Calculated properties

MgZnO2(Pmc21):Ta_Mg 6.25%, 1.3×10²¹ cm⁻³, ordered alloy, periodic array of neutral dopants, at the undoped r2SCAN lattice, site symmetry 1, no spin-orbit coupling | HSE06 on r²SCAN geometries (remark: not checked against measurements; another form is close in energy, and other methods may prefer it) | calculated mean energy of the Ta d level in the gap (above the valence band edge): 2.70 eV | calculated bottom of the Ta d level in the gap (above the valence band edge): 2.67 eV | calculated top of the Ta d level in the gap (above the valence band edge): 2.74 eV | filling of the Ta d level in the gap: 100 % | share on Ta of the Ta d level in the gap: 33 %